Simulation summary

* α-cristobalite SiO2(101) with 4.9 single silanols per nm², reaction O-SiH2(NEt2)* + O3 → O-SiH(NEt2)(OOOH)* (oxidant's insertion; following O-H* + SiH2(NEt2)2 → O-SiH2(NEt2)* + HNEt2; the grafted Si is bonded to one O of the surface), 1.63 nm² cell: ωB97M-V//r2SCAN+rVV10 (remark: not checked against measurements; a lower path may exist; one determinant describes ozone poorly) transition-state energy relative to the adsorbed state 0.39 eV, energy of the transition state above the separated reactants 0.37 eV, E_a,rev 4.30 eV
* β-Si3N4(0001) surface with 6.0 NH2/nm² and 6.0 NH/nm², reaction N-H* + SnMe(NMe2)3 → N-SnMe(NMe2)2* + HNMe2 (first ligand exchange), cell area 1.50 nm²: rev-vdW-DF2//r2SCAN+rVV10 (remark: r2SCAN+rVV10 missed its lab check on barriers) transition-state energy above the adsorbed reactants 0.79 eV, ΔE_TS (vs. separated reactants) 0.12 eV, E_a,rev (from adsorbed products) 1.05 eV, effective barrier with desorption included (largest climb from any state to a later one along the reaction path) 0.79 eV